DFT results

Task: estimate the DFT (LDA) result for B₂S₃ (boron trisulfide) (Cmc2₁) (uniaxial [100] strain of +1%, laterally clamped).
Answer: strain energy 0.709 meV atom⁻¹ and applied uniaxial stress (σ > 0 for tension) 1.799 GPa